1. anatase hafnium(IV) oxide (001) surface, film 13.1 angstroms in thickness: PBEsol ionization potential 5.93 eV
2. ordered GaSe0.25S0.75, free-standing 2D crystal: PBE (remark: doubtful) ionization potential 6.06 eV
3. ordered Ge0.5Sn0.5O2 (010) surface [Cmmm, No. 65], film 9.8 angstroms in thickness: HSE06@PBE electron affinity 6.07 eV
4. ordered Hf0.75Zr0.25S2 [C2/m, No. 12], neutral vacancy on the S sublattice (V_S) (site 3 of 4), 24 atoms/cell: PBE+D3(BJ) (remark: doubtful: the moment doesn't fit the electron count, so bands are partly filled on this k-mesh) net spin moment of the cell 1.447 μB, largest spin moment on one atom 0.216 μB
5. HfZrTiGeO8 [I-4, No. 82]: HSE06 theoretical band gap 4.86 eV
6. PbSiCS [R3m], sheet, 2 layers: revPBE+D3(BJ)+SOC (remark: doubtful) ionization potential 4.07 eV
7. Li2AuP [P6_3/mmc, No. 194], Mg atom occupying an Au lattice site (Mg_Au), 12.5% Mg-doped: r2SCAN density of states within about 0.4 eV of the Fermi level 0.101 states/eV per atom
8. Li3Zn2SbO6 (010) surface [C2/m, No. 12], film 13.7 angstroms in thickness: PBE0@PBE theoretical smallest direct gap 4.799 eV
9. rutile titanium(IV) oxide [P4_2/mnm, No. 136], In atom occupying a Ti lattice site (In_Ti), 25% In-doped: PBEsol lattice constant a 4.675 Å, lattice constant c 3.041 Å, mean distance from the doped site to its 6 nearest neighbours 2.130 Å, change in volume per atom 6.999 %
10. ordered In0.75Al0.25As (010) surface [Cm, No. 8], film 8.4 angstroms in thickness: LDA electron affinity 4.17 eV
11. LiF [Fm-3m]: PBEsol lattice constant a 4.008 Å, density 2.676 g/cm³, mean distance to the nearest neighbour 2.004 Å, mean distance from Li to its 6 nearest neighbours 2.004 Å [experiment: a = 4.03 Å (298 K, x-ray diffraction), density 2.6 g/cm³ (single crystal, 293 K)]
12. chalcopyrite copper thiogallate: HSEsol theoretical band gap 1.89 eV [experiment: band gap 2.44 eV (chalcopyrite)]